[LAK on r2SCAN geometries] amorphous Ga-Zn-O with Ga:Zn = 1:2, Zn atom (bonded to 4 O; 3.46 Å from the defect) at an O vacancy (charge +2; the missing O was bonded to 2 Ga and 2 Zn; nearest metals Zn at 2.1 Å, Ga at 2.5 Å, Ga at 2.6 Å, Ga at 2.6 Å and Zn at 2.7 Å) (remark: such values missed their lab check; a learned potential made the glass): ⁶⁷Zn quadrupolar coupling constant C_Q = 33.0 MHz
[LAK on r2SCAN geometries] amorphous In-Zn-O with In:Zn = 2:1, Zn atom (bonded to 5 O; 3.07 Å from the defect) at interstitial H (charge +1; as a hydroxyl; nearest metals Zn at 2.4 Å, In at 2.5 Å, Zn at 2.5 Å, In at 2.9 Å and Zn at 3.1 Å) (remark: such values missed their lab check; a learned potential made the glass; the sign means little, as η is near 1): ⁶⁷Zn quadrupolar coupling constant C_Q = -17.1 MHz
[HSE06 on r2SCAN geometries] non-crystalline In–Ga–Zn oxide with [In]:[Ga]:[Zn] = 1:3:6, Zn atom (bonded to 4 O; 3.47 Å from the defect) (the lower in coupling of 2 such) at an O vacancy holding one H (charge -1; as H on metal; the missing O was bonded to 1 Ga and 3 Zn; nearest metals Zn at 1.5 Å, Ga at 1.7 Å, Zn at 2.0 Å, Zn at 2.3 Å and Ga at 3.5 Å) (remark: such values missed their lab check; a learned potential made the glass; metals trap two of the electrons, and in HSE06 such forms are almost never as stable as charge +1): ⁶⁷Zn quadrupolar coupling constant C_Q = 16.3 MHz
[r2SCAN with semicore states] amorphous In-Zn-O with In:Zn = 1:1, Zn atom (bonded to 4 O at 1.98 to 2.09 Å), no defects, quench #6 (remark: such values missed their lab check; a learned potential made the glass): ⁶⁷Zn quadrupolar coupling constant C_Q = 26.6 MHz
[LAK on r2SCAN geometries] amorphous In-Zn-O with In:Zn = 1:3, Zn atom (bonded to 4 O at 1.90 to 2.07 Å), no defects, quench #6 (remark: such values missed their lab check; a learned potential made the glass): ⁶⁷Zn quadrupolar coupling constant C_Q = -25.8 MHz
[r²SCAN] amorphous InGaZnO4 of low density (4.75 g/cm³), Zn atom (bonded to 3 O; to 4 O without the defect; 3.16 Å from the defect) at an O vacancy holding two H (charge 0; as two H on metals; the missing O was bonded to 1 In and 3 Zn; nearest metals Zn at 1.8 Å, In at 1.9 Å, Zn at 2.0 Å, Zn at 3.2 Å and Zn at 3.2 Å) (remark: such values missed their lab check; a learned potential made the glass; includes a lasting rearrangement of the glass): ⁶⁷Zn quadrupolar coupling constant C_Q = 45.9 MHz, asymmetry parameter of the nuclear quadrupole interaction = 0.68
[HSE06 on r2SCAN geometries] amorphous Ga-Zn-O with Ga:Zn = 1:1, Zn atom (neighbours O at 1.92, 2.09 and 2.11 Å; H at 1.71 Å; nearest metal Zn at 2.72 Å; 1.71 Å from the defect) at an O vacancy holding two H (charge 0; as two H on metals; the missing O was bonded to 1 Ga and 2 Zn; nearest metals Ga at 1.8 Å, Zn at 2.0 Å, Zn at 2.1 Å, Zn at 2.8 Å and Zn at 3.7 Å) (remark: such values missed their lab check; a learned potential made the glass; the sign means little, as η is near 1): ⁶⁷Zn quadrupolar coupling constant C_Q = -18.9 MHz, asymmetry parameter of the nuclear quadrupole interaction = 0.89
[r2SCAN with semicore states] amorphous In-Ga-Zn oxide (In:Ga:Zn = 1:1:4), Zn atom (bonded to 4 O at 1.93 to 2.00 Å), defect-free, quenched sample 5 (remark: such values missed their lab check; a learned potential made the glass; the sign means little, as η is near 1): ⁶⁷Zn quadrupolar coupling constant C_Q = 17.8 MHz
[r²SCAN] non-crystalline In–Ga–Zn oxide with [In]:[Ga]:[Zn] = 5:1:3, Zn atom (neighbours O at 1.97, 2.04, 2.07 and 2.16 Å; H at 1.73 Å; nearest metal In at 2.99 Å; 1.52 Å from the defect) at an O vacancy holding one H (charge -1; as H on metal; the missing O was bonded to 1 In, 1 Ga and 1 Zn; nearest metals Zn at 1.5 Å, In at 2.1 Å, Ga at 2.5 Å, Zn at 3.3 Å and Zn at 3.4 Å) (remark: such values missed their lab check; a learned potential made the glass; it may ionize in a larger cell; metals trap two of the electrons, and in HSE06 such forms are almost never as stable as charge +1): ⁶⁷Zn quadrupolar coupling constant C_Q = 15.7 MHz, asymmetry parameter of the nuclear quadrupole interaction = 0.37
[r2SCAN with semicore states] amorphous In-Ga-Zn oxide (In:Ga:Zn = 2:1:2), Zn atom (bonded to 4 O at 1.91 to 2.13 Å), defect-free, quenched sample 7 (remark: such values missed their lab check; a learned potential made the glass): ⁶⁷Zn quadrupolar coupling constant C_Q = 19.4 MHz
[LAK on r2SCAN geometries] amorphous In-Zn oxide (In:Zn = 1:5), Zn atom (bonded to 4 O; 3.34 Å from the defect) at an O vacancy holding two H (charge 0; as two H on metals; the missing O was bonded to 2 In and 2 Zn; nearest metals Zn at 2.1 Å, Zn at 2.1 Å, In at 2.2 Å, In at 2.8 Å and Zn at 3.2 Å) (remark: such values missed their lab check; a learned potential made the glass): ⁶⁷Zn quadrupolar coupling constant C_Q = 16.6 MHz
[r²SCAN] non-crystalline In–Ga–Zn oxide with [In]:[Ga]:[Zn] = 1:3:2, Zn atom (bonded to 3 O and 1 H; to 4 O without the defect; 1.82 Å from the defect) at an O vacancy with one H 2.2 Å away (charge -1; as H on metal; the missing O was bonded to 3 Ga; the metals nearest to the vacant site are Ga at 1.6 Å, Ga at 1.6 Å, Ga at 2.5 Å, Ga at 3.2 Å and Ga at 3.3 Å) (remark: such values missed their lab check; a learned potential made the glass; metals trap two of the electrons, and in HSE06 such forms are almost never as stable as charge +1): ⁶⁷Zn quadrupolar coupling constant C_Q = 28.1 MHz, asymmetry parameter of the nuclear quadrupole interaction = 0.21
[r²SCAN] amorphous In-Ga-Zn oxide (In:Ga:Zn = 5:1:6), Zn atom (bonded to 4 O and 1 H; to 4 O without the defect; 2.16 Å from the defect) at interstitial H (charge -1; as H on metal; nearest metals Zn at 1.6 Å, Zn at 1.9 Å, In at 2.0 Å, Zn at 2.2 Å and In at 3.4 Å) (remark: such values missed their lab check; a learned potential made the glass; usually not the lowest form at this charge): ⁶⁷Zn quadrupolar coupling constant C_Q = -9.0 MHz, asymmetry parameter of the nuclear quadrupole interaction = 0.71
[r²SCAN] amorphous Ga-Zn oxide (Ga:Zn = 1:5), Zn atom (bonded to 4 O; 3.23 Å from the defect) at interstitial H (charge -1; as H on metal; nearest metals Zn at 1.6 Å, Ga at 2.6 Å, Zn at 2.7 Å, Zn at 3.0 Å and Ga at 3.0 Å) (remark: such values missed their lab check; a learned potential made the glass; usually not the lowest form at this charge; includes a lasting rearrangement of the glass): ⁶⁷Zn quadrupolar coupling constant C_Q = 22.8 MHz, asymmetry parameter of the nuclear quadrupole interaction = 0.86
[HSE06 on r2SCAN geometries] amorphous Ga-Zn oxide (Ga:Zn = 2:1), Zn atom (bonded to 4 O; 3.78 Å from the defect) at an O vacancy (charge 0; the missing O was bonded to 3 Ga; nearest metals Ga at 1.5 Å, Ga at 1.9 Å, Ga at 2.2 Å, Ga at 3.1 Å and Zn at 3.4 Å) (remark: such values missed their lab check; a learned potential made the glass; includes a lasting rearrangement of the glass): ⁶⁷Zn quadrupolar coupling constant C_Q = 29.1 MHz
[r²SCAN] amorphous In-Ga-Zn oxide (In:Ga:Zn = 3:1:1), Zn atom (bonded to 6 O; 2.56 Å from the defect) at interstitial H (charge +1; as a hydroxyl; nearest metals In at 2.4 Å, Zn at 2.5 Å, Zn at 2.6 Å, In at 2.6 Å and In at 2.6 Å) (remark: such values missed their lab check; a learned potential made the glass): ⁶⁷Zn quadrupolar coupling constant C_Q = -15.4 MHz, asymmetry parameter of the nuclear quadrupole interaction = 0.58
[HSE06 on r2SCAN geometries] non-crystalline In–Ga–Zn oxide with [In]:[Ga]:[Zn] = 1:1:2, Zn atom (bonded to 4 O; 3.72 Å from the defect) at interstitial H (charge +1; as a hydroxyl; nearest metals Ga at 2.4 Å, Zn at 2.5 Å, Ga at 2.7 Å, Zn at 2.8 Å and In at 2.9 Å) (remark: such values missed their lab check; a learned potential made the glass): ⁶⁷Zn quadrupolar coupling constant C_Q = 22.6 MHz
[HSE06 on r2SCAN geometries] non-crystalline In–Ga–Zn oxide with [In]:[Ga]:[Zn] = 2:3:1, Zn atom (bonded to 4 O; 3.43 Å from the defect) at an O vacancy with one H 2.5 Å away (charge -1; as H on metal; the missing O was bonded to 2 Ga and 1 Zn; the metals nearest to the vacant site are Ga at 1.4 Å, Zn at 1.6 Å, Ga at 2.9 Å, Ga at 3.4 Å and Zn at 3.4 Å) (remark: such values missed their lab check; a learned potential made the glass; metals trap two of the electrons, and in HSE06 such forms are almost never as stable as charge +1; the sign means little, as η is near 1): ⁶⁷Zn quadrupolar coupling constant C_Q = 21.7 MHz
[r²SCAN] amorphous In-Zn-O with In:Zn = 1:2, Zn atom (bonded to 4 O; 2.49 Å from the defect) at an O vacancy holding two H (charge +2; as one H on metal and a hydroxyl; the missing O was bonded to 1 In and 3 Zn; nearest metals Zn at 1.7 Å, In at 1.9 Å, Zn at 2.2 Å, Zn at 2.7 Å and In at 3.3 Å) (remark: such values missed their lab check; a learned potential made the glass): ⁶⁷Zn quadrupolar coupling constant C_Q = 33.7 MHz, asymmetry parameter of the nuclear quadrupole interaction = 0.76